Calculations on holes in monoclinic BiGa2O2(AsO4) (space group No. 15) with r2SCAN + SOC yield a thermopower S with 1e+18 carriers/cm³ at 900 K of 808 μV/K, a thermopower S with 1e+19 carriers/cm³ at 900 K of 609 μV/K, a thermopower S with 1e+20 carriers/cm³ at 900 K of 411 μV/K and a thermopower S with 1e+21 carriers/cm³ at 900 K of 213 μV/K.

With DFT (r2SCAN), we obtain for cubic Sr3Ir4Sn4 (space group No. 217) a mean on-site force constant Φii of Sr of 61 N/m, a mean on-site force constant Φii of Ir of 184 N/m and a mean on-site force constant Φii of Sn of 166 N/m.

With HSE06 + SOC, we obtain for electrons in CuCdAlTe3 (space group Cm) a thermopower S with 1e+18 carriers/cm³ at 600 K of -395 μV/K, a thermopower S with 1e+19 carriers/cm³ at 600 K of -231 μV/K and a thermopower S with 1e+20 carriers/cm³ at 600 K of -150 μV/K.

With DFT (r2SCAN), we obtain for Pr2Ru3Ge5 (space group P4/mnc) a nearest-neighbour Ru–Ge distance of 2.50 Å and a nearest-neighbour Pr–Ge distance of 2.91 Å.